DFT results

At the PBEsol level, GaAl4P5 (I-4) shows a density of 2.707 g/cm^3, an average nearest-neighbor distance of 2.364 Å, an a-axis lattice constant of 8.641 Å, a c of 5.465 Å and a mean P–neighbor distance (4 nearest neighbors) of 2.366 Å.

According to r2SCAN, In_Al^{0} (6-fold site) in Sc2InAl2N5 (Cm) (relative to the pure elements, supercell of 30 atoms) (remark: doubtful: it includes the strain energy of another functional's geometry) has a defect formation enthalpy ΔHf of 2.98 eV.